First-principles data

crystal	case	theory	remark	Bader charge on the attacked Y atom [e]	net Bader charge on the departing O [e]	Bader charge on the N atom of the molecule [e]	QTAIM charge of the transferred H atom [e]
Y2Si2O7 (amorphous)	reaction Y-O + NH3 → Y-NH2 + H-O of one molecule with one Y-O bond, at one 2.26 Å bond picked for a low transition state and for a low product, with the attacked Y bonded to 8 O, and the leaving O to 1 Si and 2 Y at angles of 98° and 141° to the bond, at the transition state	r²SCAN+rVV10	a learned potential made the glass; other bonds change too; the attacked bond doesn't fully break	2.29	-1.49	-1.51	0.63